Simulation summary

When Zn2InSn2 [I4/mmm] is calculated with DFT-r2SCAN, the crystallographic density Dx is 6.823 g cm⁻³, the average nearest-neighbor distance is 2.867 angstrom, the cell length a is 3.746 angstrom, the length of lattice vector c is 16.76 angstrom and the average nearest-neighbor distance at the 4-coordinate Sn site is 2.845 angstrom.
We ran DFT-r2SCAN on ordered LaZnAl0.75In0.25 [Pm] and found that its enthalpy of formation is -0.50 eV per atom.
We ran DFT-PBEsol on CrPt5 [Cmmm] and found that its net magnetization is 0.41 μB per atom.
We ran PET-MAD-S 1.6 (machine-learned potential) on SiGe10C3 [Imm2] and found that its min. optical phonon freq. at Γ (imag. as negative) is -592.1 cm-1.
When orthorhombic KAlO2 (biaxially strained by +0.8% in the (001) plane) is calculated with DFT-PBEsol (remark: doubtful), the hole effective mass (harmonic mean over directions) is 4.230 m_e.
We ran DFT-r2SCAN on Fe7Co5PtNi [P4mm] (at 5 GPa) and found that its net magnetization is 2.22 μB per atom.
When Co3Ni [R-3m] (biaxially strained by -3% in the (0001) plane) is calculated with DFT-PBEsol, the DOS near EF (about ±0.2 eV) is 0.967 states/eV per atom, the Fermi velocity averaged over the Fermi surface is 3.412 10⁵ m/s, the spin polarization ratio near the Fermi energy is -69.91 %, the maximum local spin moment is 1.678 Bohr magnetons and the ⟨σ∥⟩ (tension positive) is -18.57 GPa.
We ran DFT-r2SCAN on BaPdZn3 [Pm-3m] (under 2 GPa) and found that its V/N is 22.7 A^3/atom.
When AgInGeSe4 [I-4] is calculated with GAM (remark: doubtful), the hole effective mass (harmonic mean over directions) is 1.487 m_e.
We ran DFT-HSE06 on Cs3RhClF5 [Cm] (on the lattice of Rb3RhClF5) and found that its average nearest-neighbor distance is 2.283 angstrom and its mean first-shell distance at the Cs site is 2.945 angstrom.
When rhombohedral BaBiO3 (ε_[0001] = -2%, uniaxial) is calculated with SCAN+rVV10, the strain energy is 2.893 meV/atom and the uniaxial normal stress (compression negative) is -2.717 GPa.
When SbGaO2Se [P4mm] is calculated with rMGGAC, the electron effective mass m* is 0.33 m_e.